crystal & space group & system & theory & remark & result \\
\hline
reaction Mo(N(CH3)2)4(g) + 2 SiH3N(CH3)2(g) → MoSi2(s) + 6 CH3NCH2(g) + 6 H2(g) & - & - & optB88-vdW//rev-vdW-DF2 & this method missed its lab check, putting depositions too far uphill & electronic reaction energy 4.93 eV; reaction free energy with each gas at 1 bar (200 °C) -1.94 eV; reaction free energy with each gas at 1 bar (300 °C) -3.13 eV; reaction free energy with each gas at 1 bar (400 °C) -4.34 eV \\
diamond cubic silicon & #227 & substitutional Au atom adjacent to the O interstitial (Au_Si–O_i), charge 0, spin 1/2, about Cs symmetry, nucleus: O with 2 Si at 1.62 to 1.63 Å, part of the defect, 3.79 Å from the atom with the most spin & DFT-HSE06 & - & principal ¹⁷O hyperfine value (smallest in size) 0.99 MHz; principal ¹⁷O hyperfine value (middle in size) 1.02 MHz; principal ¹⁷O hyperfine value (largest in size) 1.25 MHz; core-polarization part of the isotropic ¹⁷O hyperfine coupling 0.02 MHz \\
the gas-phase reaction SiCl3OCH(CH2N(CH3)2)(CH3) → CH3N(CH2)CH3 + SiCl3OCHCH3 & - & - & optB88-vdW//PBE0-D3(BJ) & not checked against measurements & reaction enthalpy at 298 K 314.5 kJ/mol \\
Al(N(CH3)2)3I* → Al(N(CH3)2)3* + I* on the Al-terminated γ-TiAl(110) surface & - & - & RPBE//rev-vdW-DF2 & this method puts whole depositions too far uphill & reaction energy (each species adsorbed separately) -0.33 eV \\
a-InGaZnO (In:Ga:Zn = 1:3:2) & - & defect-free & r2SCAN with semicore states & such values missed their lab check, which had only other elements; a learned potential made the glass & mean size of the quadrupole coupling C_Q of ¹¹⁵In (mean over 6 quenched samples) 226 MHz; mean size of the quadrupole coupling C_Q of ¹¹⁵In (lowest of 6 quenched samples) 194 MHz; mean size of the quadrupole coupling C_Q of ¹¹⁵In (highest of 6 quenched samples) 275 MHz; scatter (1σ) of the mean size of the quadrupole coupling C_Q of ¹¹⁵In (over 6 quenched samples) 28 MHz \\
a-InGaZnO (In:Ga:Zn = 2:1:1) & - & O atom (bonded to 3 In and 1 Ga; to 4 In without the defect; 2.51 Å from the defect) at interstitial H (charge -1; as a hydroxyl; nearest metals In at 2.5 Å, In at 2.7 Å, Zn at 2.7 Å, In at 2.8 Å and Ga at 3.0 Å) & DFT-r2SCAN & not checked against measurements; a learned potential made the glass; metals trap two of the electrons, and in HSE06 such forms are almost never as stable as charge +1; includes a lasting rearrangement of the glass; without the cell's charged background, about 0.2 eV higher per unit of positive charge; with the core hole its sign may differ & initial-state O 1s binding-energy shift (relative to its element's mean in the defect-free film) -0.16 eV; initial-state O 1s binding-energy shift (relative to the same atom without the defect) -0.18 eV \\
monolayer MoS2, after replacing 8.6 S per nm² by 2 O each & - & reaction S(surface) + 2 H2O(g) → 2 O(surface) + H2S(g) + H2(g), 1.40 nm² cell & RPBE//r2SCAN+rVV10 & not checked against measurements; a rebuilt layer, which a real surface needn't reach & mean reaction energy (from zero up to this coverage) 2.65 eV; mean reaction energy (from 5.7 per nm² up to this coverage) 2.77 eV \\
wurtzite-type AlN with gadolinium substituted on 8.33% of the cation sites & - & (0001) film at +1% biaxial strain, one quasi-random Al44Gd4N48 cell & DFT-PBEsol & the same calculation in r2SCAN+rVV10 missed its lab check & optical permittivity perpendicular to c 4.94; optical permittivity along c 5.12 \\
Sr-deficient perovskite SrTiO3 with 1 Sr-site vacancy and 1 Sr-site Ti per 8 f.u. & - & lowest arrangement found, stress-free, space group P1 & r2SCAN+rVV10 & not checked against measurements; functionals give different space groups & computed band gap 2.31 eV \\
a-Al2O3 on a-InGaZnO4 & - & Al atom (bonded to 4 O at 1.75 to 1.84 Å; 2.3 Å from the defect's centre; 0.7 Å into the amorphous Al2O3 from the interface) at an O vacancy (charge 0; 0.4 Å into the amorphous Al2O3 from the interface) in a stack & HSE06 ΔSCF & atoms' shifts narrowly missed their lab check; one small model of the interface; includes a wider rearrangement of the stack; the frozen core made Al's shifts 12% off in test molecules & core-level Al 2p binding-energy shift (relative to the mean line inside the amorphous Al2O3 without the defect) 0.06 eV \\
Si–N bond cleavage in Si(OH)3-NHBH2 (a cluster model of SiBN) by H3PO4 in aqueous solution & - & 3 further explicit waters, etchant at 1 mol/L, an alternative to the lowest path found, associative path & LC-ωPBE-D3(BJ)/SMD//B3LYP-D4 & this method missed its lab check; ωB97M-V's Si-N barriers are far below those from measured etch rates & Gibbs energy barrier at 25 °C (largest rise from the reactants or any minimum reached first) 100.2 kJ/mol \\
gaseous GeCl(NMe2)⁺ & - & doublet, cation of: chloro(dimethylamido)germanium & ωB97X-D3(BJ) & - & zero-point energy 2.226 eV \\
bare Ru(0001) & - & surface Ru atom (bonded to 9 Ru, and to N of the adsorbate; 0.1 Å above the adsorbate-free surface's top heavy atom; one of 3 alike) beside intact adsorbed NH, coverage 0.99 per nm² & r2SCAN ΔSCF on r2SCAN+rVV10 geometries & - & core-level Ru 3d5/2 binding energy (from the Fermi level, calibrated to one measured line) 279.91 eV; core-level Ru 3d5/2 binding-energy shift (relative to the substrate's own line) -0.09 eV; initial-state part of the Ru 3d5/2 shift (relative to the substrate's own line) -0.03 eV; final-state (screening) part of the Ru 3d5/2 shift (relative to the substrate's own line) -0.06 eV \\
amorphous InGaZnO4 (cooled at 3 K/ps) & - & O atom (bonded to 2 Ga and 1 Zn; 3.61 Å from the defect) at interstitial H (charge +1; as a hydroxyl; nearest metals Ga at 2.3 Å, Zn at 2.4 Å, Zn at 2.5 Å, Ga at 2.6 Å and Zn at 3.2 Å) & DFT-r2SCAN & such values missed their lab check; a learned potential made the glass & quadrupole coupling C_Q of ¹⁷O 4.98 MHz; field-gradient asymmetry η 0.53 \\
the reaction CHOH* → CH* + OH* on Rh(211) & - & - & rev-vdW-DF2 & - & C-O distance in the transition state (breaking bond) 1.81 Å; magnitude of the transition state's imaginary frequency (rigid slab) 410 cm-1; net Bader charge on the adsorbate in the transition state -0.45 e; zero-point correction to the forward barrier -0.06 eV \\
first transition state in the wet etching of SiGe by F⁻(aq), modeled as Ge-Si bond breaking in the GeH(SiH3)F-SiH3 cluster & - & 3 further explicit waters, etchant at 1 mol/L, associative path; at this point: Ge-F forms & ωB97M-V/SMD//B3LYP-D4 & - & Ge-Si Wiberg bond order (bond to the leaving group) 0.97; intrinsic atomic orbital charge on the central Ge 0.54 e; intrinsic atomic orbital charge on the leaving Si 0.44 e \\
SiBr3CH3 adsorbed on the (131) surface of C54-phase TiSi2 with mixed Si/Ti termination (lattice parameters a < b < c) & - & - & rev-vdW-DF2 & this method missed its lab check & adsorption energy (negative if bound) -1.16 eV; formation energy (against CH4(g), SiH4(g), HBr(g) and H2(g)) -3.41 eV \\
Si52N56H16 model of Si-rich a-SiN:H with 13% hydrogen content & - & reaction Si-N + H2O → Si-OH + H-N of one molecule with one Si-N bond, at one 1.75 Å bond picked for a low transition state, with the attacked Si bonded to 3 N and 1 Si, and the leaving N to 1 H and 2 Si at angles of 109° and 123° to the bond, at the transition state & r2SCAN+rVV10 & the glass is a bond-switching model; the attacked bond doesn't fully break & imaginary wavenumber with the rest of the glass held still 1127 cm-1; distance from the attacked Si to the leaving N 1.95 Å; distance from the attacked Si to the molecule's O 1.85 Å; distance from the molecule's O to the transferred H 1.18 Å; distance from the leaving N to the transferred H 1.35 Å \\
diamond (carbon) & - & substitutional B atom adjacent to a substitutional Si atom (B_C–Si_C), in its lowest form at each charge & DFT-r2SCAN & - & lowest principal value of the elastic dipole (positive if it expands the crystal) (charge +1, Fermi level at the valence band top) 18.0 eV; middle principal value of the elastic dipole (positive if it expands the crystal) (charge +1, Fermi level at the valence band top) 34.5 eV; highest principal value of the elastic dipole (positive if it expands the crystal) (charge +1, Fermi level at the valence band top) 34.5 eV \\
elementary step AlH3Cl* + * → AlH3* + Cl* on W(110) & - & - & rev-vdW-DF2 & this method missed its lab check & activation barrier from the adsorbed reactant 0.43 eV \\
reactant-side complex along the gas-phase abstraction path from TiF4 + CH3 to TiF3 + CH3F & - & doublet & r2SCAN-D4//ωB97X-D3(BJ) & not checked against measurements & enthalpy at 298 K relative to the separated reactants -10.3 kJ/mol \\
a 5-atom Co cluster on Al(111) & - & lowest form found, unreacted with the surface & r2SCAN+rVV10 & this method missed its lab check; a larger cell may hold a lower, longer shape; rests on an intact structure that is metastable against reacting with the surface & energy to detach one atom as an isolated adatom 0.95 eV \\
the gas-phase reaction MgMe2 + NH3 → MgMe(NH2) + CH4 & - & - & r2SCAN-D4//PBE0-D3(BJ) & not checked against measurements; the barrier from the reactants' complex may be much higher & activation enthalpy at 298 K (one step, from separated reactants) -6.8 kJ/mol \\
protonolysis reaction Hf(CH3O)4(g) + HCl(g) → Hf(CH3O)3Cl(g) + CH3OH(g) & - & - & ωB97X-D3(BJ) & - & Hf-O distance (reacting bond in the first reactant) 1.93 Å; Hf-O Mayer bond order (reacting bond in the first reactant) 0.98; Hirshfeld charge on the Hf in the first reactant 0.88 e; H-Cl distance (reacting bond in the second reactant) 1.28 Å; H-Cl Mayer bond order (reacting bond in the second reactant) 0.99 \\